Computed values

* SrNi$_{6}$As$_{2}$ [P4/mmm]: r2SCAN + SOC MCA constant -0.36 MJ/m³, magnetocrystalline energy -0.30 meV per magnetic atom
* V2CrAl [P4/mmm]: r2SCAN + SOC MCA constant -0.30 MJ/m³, magnetocrystalline energy -0.035 meV per magnetic atom
* CoIr$_{2}$Te$_{6}$ [C2/m]: r2SCAN + SOC MCA constant 0.49 MJ/m³, magnetocrystalline energy 0.65 meV per magnetic atom
* AuSnTe [Pca2$_{1}$], gold-197 Mössbauer spectra: r2SCAN+rVV10 quadrupole splitting ΔE$_{Q}$ of Au -0.38 mm/s, V$_{zz}$ at the Au nucleus -3.46 ×10²¹ V/m², electric field gradient asymmetry η at the gold nucleus 0.46
* CaCo$_{2}$Si [R$\bar{3}$m]: r2SCAN + SOC MCA constant -0.65 MJ/m³
* Ca$_{4}$SnP [P4/mmm]: r²SCAN Ca 3d partial density of states at the Fermi level per eV per Ca atom 0.22, Sn 5s partial density of states at the Fermi level per eV per Sn atom 0.009, Sn 5p partial density of states at the Fermi level per eV per Sn atom 0.038, P 3p partial density of states at the Fermi level per eV per P atom 0.024
* Co$_{14}$Al [P4$_{2}$/mnm]: r2SCAN + SOC m$_{L}$(Al) with spins along the c direction -0.003 Bohr magnetons
* La$_{3}$In$_{5}$O$_{12}$ [Ia$\bar{3}$d], T = 300 K: r²SCAN frequency at which the normalised accumulated lattice thermal conductivity reaches 50% 38 cm-1, frequency at which the normalised accumulated lattice thermal conductivity reaches 90% 92 cm-1
* IrAuSb$_{4}$ [P2$_{1}$/c], gold-197 Mössbauer spectra: r²SCAN quadrupole splitting ΔE$_{Q}$ of Au -0.46 mm/s, V$_{zz}$ at the Au nucleus -4.05 ×10²¹ V/m², electric field gradient asymmetry η at the gold nucleus 0.68
* LaFeCuC [P4/nmm]: r2SCAN + SOC m$_{L}$(Fe) with spins along the c direction 0.016 Bohr magnetons
* MoNi$_{2}$Pt [Pnma]: r²SCAN V$_{zz}$ at the Pt nucleus -1.19 ×10²¹ V/m², electric field gradient asymmetry η at the platinum nucleus 0.14
* Pd3Te8 [R-3]: r2SCAN+rVV10 lowest plasmon frequency 17.35 eV
* YCo$_{3}$Ni$_{2}$ [P6/mmm]: r2SCAN + SOC m$_{L}$(Y) with spins along the c direction -0.014 Bohr magnetons, Y orbital moment for magnetization along the a axis -0.018 Bohr magnetons
* Co2AuZn3 [Cmmm]: r2SCAN + SOC Au orbital moment for magnetization along the a axis 0.003 Bohr magnetons
* Mg3Pd2Au [P4/mmm]: r²SCAN V$_{zz}$ at the Au nucleus -1.14 ×10²¹ V/m², electric field gradient asymmetry η at the gold nucleus 0.00
* a-Sb$_{15}$Se$_{51}$S$_{34}$: r2SCAN+rVV10 mean coordination number (MCN) 2.161, formation energy -0.011 eV atom⁻¹